DFT results

Pnma CaZrO3(100) on Pnma CaTiO3(001) by r2SCAN+rVV10 with HSE06 band edges -> valence band discontinuity ΔE<sub>v</sub> (positive if higher in CaZrO<sub>3</sub>) -0.171 eV, conduction band discontinuity ΔE<sub>c</sub> (positive if higher in CaZrO<sub>3</sub>) 1.54 eV